DFT results

compound  system  theory  Bader charge of P (ground state) [e]  change in the Bader charge of P (from the perfect crystal) [e]
indium phosphide (InP)  indium-site hafnium, charge +1, atom: P with 1 Hf at 2.50 Å and 3 In at 2.60 to 2.61 Å, 2.5 Å from the defect  DFT-r2SCAN  -1.04  -0.22